Simulation summary

* Si(110) surface with all other surface sites capped by H, reaction SiH3Cl(g) → SiH2Cl* + H* (dissociative adsorption) at two bonded surface atoms (bare Si and bare Si), 1.25 nm² cell: r2SCAN+rVV10 transition-state interatomic distance of the Si–Si bond made in the reaction 2.74 Å, TS distance between the H and Si atoms that become bonded 1.62 Å, d(Si–H) at the TS (bond cleaved) 1.68 Å, lower bound on the TS imaginary frequency 85 1/cm
* bare Si(001)-2×1 surface with one Ge atom buried just below the reaction site, reaction Si2H6(g) → Si2H5* + H* (dissociative adsorption) at the two atoms of one dimer (bare Si and bare Si), 2.36 nm² cell: r2SCAN+rVV10 transition-state interatomic distance of the Si–Si bond made in the reaction 2.93 Å, TS distance between the H and Si atoms that become bonded 1.63 Å, d(Si–H) at the TS (bond cleaved) 1.69 Å, lower bound on the TS imaginary frequency 138 1/cm